Calculated properties

Crystal & Space group & Case & Functional & Remark & Result \\
\hline
ZrTiCl8 & P2 & 1 + 1 superlattice & vdW-DF-cx & doubtful & electron effective mass m* 5.44 m0 \\
PtTe & - & free-standing 2D crystal, 180°-twisted bilayer, Te-on-Pt stacking & r2SCAN & - & DOS within ~0.2 eV of EF 0.484 states/eV per atom \\
ordered InP0.5Sb0.5 & P-4m2 & - & PBEsol & - & average volume per atom 29.8 Å^3/atom \\
antiperovskite Ti3InC & Pm-3m & - & PBEsol & - & DOS within ~0.4 eV of EF 0.710 states/eV per atom \\
Ag2InSn & P2/c & m/n superlattice, m = 2, n = 2 & PBEsol & - & average bond length from In to its 12 closest atoms 3.083 angstrom; average bond length from Sn to its 12 closest atoms 3.104 angstrom \\
Mg2ZnCdTe4 & P-4m2 & m/n superlattice, m = 1, n = 1 & PBEsol & - & εs 9.6 \\
Ti4Si2PbGe & Pmmm & m/n superlattice, m = 1, n = 1 & r2SCAN & doubtful: it includes the strain energy of another functional's geometry & formation energy from the elements -0.28 eV/atom \\
InS & - & sheet, two layers, parallel, S over S & BLYP & - & calculated band-gap energy 1.52 eV \\